1. 3C-SiC (001)–MoIr interface: r2SCAN interface energy 1.83 J/m²
2. diamond (111)–NbRh interface: r2SCAN interface energy 2.63 J/m²
3. Si (001)–CoSi interface, with Ge segregated at the interface: r2SCAN interface energy 1.53 J/m²
4. ScSi on ZnTe(001): r2SCAN interface energy -0.42 J/m²